DFT results

Formula	Symmetry	System	Functional	Remark	Result
bare Ge(100), with buckled dimers (p(2×2))	-	Cl atom (bonded to Ge of the surface) of the adsorbed product of the step TiCl4 → TiCl3* + Cl*, coverage 0.78 per nm²	r2SCAN on r2SCAN+rVV10 geometries	the product may have lower forms	ground-state QTAIM charge of Cl -0.56 e; QTAIM charge of Cl in the presence of the core hole, including the hole's charge 0.07 e; Bader electrons gained by the adsorbate upon core-hole creation (overestimates the charge transfer) 0.29
pristine Co(0001)	-	Cl atom (bonded to Ta) of intact adsorbed TaCl5, at a coverage of 1.19/nm²	r2SCAN on r2SCAN+rVV10 geometries	a charge-transfer final state, so the main line may lie higher	QTAIM charge of Cl in the presence of the core hole, including the hole's charge 0.02 e; Bader electrons gained by the adsorbate upon core-hole creation (overestimates the charge transfer) 0.88
pristine (-111) facet of m-ZrO₂	-	Cl atom (bonded to Ti, and to Zr of the surface; one of 3 alike) of intact adsorbed TiCl4, at a coverage of 0.75/nm²	r2SCAN on r2SCAN+rVV10 geometries	-	ground-state QTAIM charge of Cl -0.62 e; QTAIM charge of Cl in the presence of the core hole, including the hole's charge 0.04 e; Bader electrons gained by the adsorbate upon core-hole creation (overestimates the charge transfer) 0.20; peak-to-peak variation of the initial-state chlorine 2p3/2 shift among like atoms 0.26 eV
bare W(110)	-	Cl atom (bonded to Si) of intact adsorbed SiCl4, coverage 0.88 per nm²	r2SCAN on r2SCAN+rVV10 geometries	at best metastable, as a reacted form is lower; a charge-transfer final state, so the main line may lie higher	QTAIM charge of Cl in the presence of the core hole, including the hole's charge -0.10 e; Bader electrons gained by the adsorbate upon core-hole creation (overestimates the charge transfer) 0.81
bare Si(100), with buckled dimers (p(2×2))	-	Cl atom (in ClMoO2; bonded to Mo) of reacted MoO2Cl2 (split into ClMoO2 (on Si) and Cl (on Si)), coverage 0.85 per nm²	r2SCAN on r2SCAN+rVV10 geometries	other products may be lower	ground-state QTAIM charge of Cl -0.52 e; QTAIM charge of Cl in the presence of the core hole, including the hole's charge 0.09 e; Bader electrons gained by the adsorbate upon core-hole creation (overestimates the charge transfer) 0.43
dimolybdenum carbide	Pbcn, no. 60	chlorine trapped by the carbon vacancy, Cl adjacent to 6 Mo	DFT (r2SCAN)	-	Bader charge on Cl -1.02 e; chlorine atomic volume V from Bader partitioning 13.4 Å3
pristine Ir(111)	-	Cl atom (bonded to Si, and to Ir of the surface) of intact adsorbed SiMe2Cl2, at a coverage of 0.98/nm²	r2SCAN on r2SCAN+rVV10 geometries	at best metastable, as a reacted form is lower	ground-state QTAIM charge of Cl -0.69 e; QTAIM charge of Cl in the presence of the core hole, including the hole's charge -0.08 e; Bader electrons gained by the adsorbate upon core-hole creation (overestimates the charge transfer) 0.35
bare monoclinic HfO2(-111)	-	Cl atom (in Cl3Ti; bonded to Ti) of the adsorbed product of the step TiCl3* → TiCl2* + Cl* (earlier: TiCl4 dissociates at its bond to Cl), coverage 0.76 per nm²	r2SCAN on r2SCAN+rVV10 geometries	the product may have lower forms	ground-state QTAIM charge of Cl -0.56 e; QTAIM charge of Cl in the presence of the core hole, including the hole's charge 0.11 e; Bader electrons gained by the adsorbate upon core-hole creation (overestimates the charge transfer) 0.34
adsorbate-free β-Si₃N₄(0001)	-	Cl atom (bonded to Ta; Cl-Ta 2.22 Å) of intact adsorbed TaCl5, at a coverage of 0.67/nm²	r2SCAN on r2SCAN+rVV10 geometries	the surface is metastable, as it has a lower form; partly dissociated, with a bond stretched by over 18%	ground-state QTAIM charge of Cl -0.40 e
bare Al(111)	-	Cl atom (in BCl2; bonded to B, and to Al of the surface) of the adsorbed product of the step BCl3 → BCl2* + Cl*, coverage 0.91 per nm²	r2SCAN on r2SCAN+rVV10 geometries	the product may have lower forms	ground-state QTAIM charge of Cl -0.78 e; QTAIM charge of Cl in the presence of the core hole, including the hole's charge -0.14 e; Bader electrons gained by the adsorbate upon core-hole creation (overestimates the charge transfer) 0.65